Simulation summary

lithium orthoniobate (I4/mmm, no. 139)
functional: HSE06 hybrid DFT
calculated band gap: 2.7 eV